Relaxed structures from a DFT study of the reaction ZrCp(NMe2)3 → Zr(C5H5)(NMe2)2* + NMe2* (dissociative adsorption) on bare β-Si3N4(0001)

They can include metastable forms, forms that only their symmetry keeps from distorting, and reference structures, such as a clean host or a free molecule. Many lattices were held, and may come from another functional. Learned potentials proposed many of the starting structures, and made any amorphous part.

A slab (11 C, 41 H, 63 N, 45 Si and 1 Zr atoms), relaxed in r2SCAN+rVV10 with the first 60 atoms held:
161
Lattice="13.1581 0 0 -6.5791 11.3953 0 0 0 25" pbc="T T F"
H 10.907 0.976 6
H 6.859 1.361 6
H 1.971 1.461 6
H 4.328 4.775 6
H 0.28 5.159 6
H 8.55 5.26 6
H -2.251 8.573 6
H 6.859 8.958 6
H 1.971 9.058 6
H 4.546 1.866 6.36
H -0.657 2.727 6.36
H 9.268 3.005 6.359
H -2.033 5.664 6.36
H 5.922 6.525 6.36
H 2.69 6.803 6.359
H 4.546 9.463 6.36
H -0.657 10.323 6.36
H -3.89 10.602 6.359
N 8.772 0 7.197
Si 10.487 0.212 7.197
Si 7.731 1.378 7.197
Si 1.52 2.207 7.197
N -0.203 2.392 7.197
N 4.609 2.426 7.197
N 8.752 2.779 7.197
N 2.193 3.798 7.197
Si 3.908 4.011 7.197
Si 1.152 5.177 7.197
Si 8.099 6.006 7.197
N -1.97 6.225 7.197
N 6.376 6.19 7.197
N 2.173 6.577 7.197
N -4.386 7.597 7.197
Si -2.672 7.809 7.197
Si 7.731 8.975 7.197
Si 1.52 9.804 7.197
N -0.203 9.989 7.197
N 4.609 10.023 7.197
N -4.406 10.375 7.197
N 4.386 0 8.649
N 10.985 1.02 8.649
N 1.97 1.372 8.649
N 6.782 1.406 8.649
Si 5.059 1.591 8.649
Si -1.152 2.42 8.649
Si 9.251 3.586 8.649
N -2.193 3.798 8.649
N 4.406 4.818 8.649
N 0.203 5.205 8.649
N 8.549 5.171 8.649
Si -1.52 5.39 8.649
Si 5.427 6.218 8.649
Si 2.672 7.384 8.649
N 4.386 7.597 8.649
N -2.173 8.617 8.649
N 1.97 8.969 8.649
N 6.782 9.003 8.649
Si 5.059 9.188 8.649
Si -1.152 10.017 8.649
Si -3.908 11.183 8.649
N 8.79 0.007 10.116
Si 10.508 0.216 10.132
Si 7.745 1.397 10.068
Si 1.492 2.207 10.072
N -0.231 2.381 10.11
N 4.65 2.406 10.103
N 8.751 2.82 10.112
N 2.207 3.802 10.138
Si 3.956 3.972 10.134
Si 1.166 5.17 10.064
Si 8.077 6.012 10.069
N -1.919 6.208 10.126
N 6.351 6.19 10.105
N 2.179 6.582 10.079
N -4.386 7.6 10.127
Si -2.645 7.782 10.073
Si 7.76 9.013 10.058
Si 1.49 9.82 10.105
N -0.225 9.949 10.1
N 4.639 10.014 10.1
N -4.423 10.419 10.107
N 6.799 1.305 11.505
N 2.026 1.428 11.52
Si 2.617 7.428 11.497
N -2.253 8.632 11.527
N 6.819 8.981 11.537
N -2.196 11.367 11.533
N 11.014 0.936 11.638
Si 5.064 1.553 11.625
Si 9.248 3.602 11.642
N -2.182 3.797 11.612
N 4.419 4.781 11.617
N 0.295 5.238 11.577
N 8.566 5.242 11.56
Si 5.424 6.163 11.597
N 1.974 9.003 11.574
Si 5.099 9.216 11.553
Si -1.147 10.015 11.631
Si -3.89 11.221 11.62
Si -1.152 2.386 11.661
Si -1.472 5.376 11.66
N 4.38 7.605 11.667
Si 7.953 1.409 12.738
Si 1.432 2.408 12.765
Si 1.502 5.217 12.772
Si 7.93 6.225 12.778
Si -2.657 7.598 12.789
Si -5.165 9.088 12.772
N 4.634 2.305 13.015
N -0.149 2.515 13.001
N 8.699 2.814 13.005
N 6.338 6.393 13.013
N 2.368 6.606 13.004
Si 1.357 9.848 13.025
N 4.523 9.844 13.032
N -0.266 9.916 13.023
N -4.384 10.452 13.045
Si 10.544 0.101 13.134
Si 4.12 3.836 13.124
N -1.916 6.203 13.064
N 2.292 3.811 13.243
N 2.19 11.388 13.181
N -4.345 7.63 13.255
Zr 3.909 8.006 13.932
H 0.394 7.542 14.219
H 6.393 11.122 14.432
N 11.115 0.716 14.613
N 1.948 8.976 14.552
H 6.89 4.218 14.671
H 4.681 5.714 14.713
C 4.643 4.618 14.788
C 0.871 8.064 15.042
H 6.705 8.845 15.046
C 12.422 0.357 15.132
H 9.473 1.943 15.107
C 5.97 4.094 15.227
H -0.13 1.255 15.302
H 11.047 2.707 15.312
C 10.501 1.759 15.414
H 0.107 8.664 15.544
H 3.121 10.522 15.484
N 4.922 7.94 15.68
C 2.231 9.922 15.677
C 3.716 4.12 15.849
H 1.283 7.34 15.754
H 1.378 10.594 15.823
H 2.65 4.307 15.867
H 6.925 7.289 15.89
C 6.33 8.214 15.863
H 5.742 11.216 16.089
C 5.807 3.341 16.339
H 10.516 1.461 16.473
H 3.302 6.962 16.614
H 2.378 9.336 16.589
C 4.41 3.356 16.724
C 4.341 7.254 16.819
H 6.505 8.773 16.793
H 6.588 2.793 16.853
H 4.886 6.332 17.061
H 3.994 2.833 17.577
H 4.331 7.905 17.705
